Within r2SCAN+DMFT at 600 K, paramagnetic, FeOBr [#59] (double counting: following, kelvin: 600) is found to have a paramagnetic DMFT band gap of 3.3 eV, a largest long-lived local moment of the paramagnet along a single axis from dynamical mean-field theory of 4.70 μ_B and a largest unscreened (instantaneous) local moment along one axis within DMFT of 4.73 μ_B.

Co7H [#166] was studied in PBEsol+DMFT at 600 K with a fixed double counting, paramagnetic, where its paramagnetic DMFT band gap equals 0.0 eV, its mass enhancement m*/m from DFT+DMFT equals 2.10, its coefficient of the T-linear electronic heat capacity per formula unit in DMFT equals 91.3 mJ/(mol K²), its largest unscreened (instantaneous) local moment along one axis within DMFT equals 1.63 μ_B and its largest long-lived local moment of the paramagnet along a single axis from dynamical mean-field theory equals 0.80 μ_B.

VZn2 [#191] was studied in PBEsol+DMFT at 600 K with a fixed double counting, paramagnetic, where its paramagnetic DMFT band gap equals 0.0 eV, its largest unscreened (instantaneous) local moment along one axis within DMFT equals 2.96 μ_B and its largest long-lived local moment of the paramagnet along a single axis from dynamical mean-field theory equals 2.44 μ_B.

Within r2SCAN+DMFT at 600 K with a fixed double counting, paramagnetic, Fe9ZnAl17 [#107] (double counting: fixed, bands: r2scan, kelvin: 600) is found to have a paramagnetic DMFT band gap of 0.0 eV, a mass enhancement m*/m from DFT+DMFT of 1.11, a coefficient of the T-linear electronic heat capacity per formula unit in DMFT of 15.9 mJ/(mol K²), a largest long-lived local moment of the paramagnet along a single axis from dynamical mean-field theory of 0.09 μ_B and a largest unscreened (instantaneous) local moment along one axis within DMFT of 1.55 μ_B.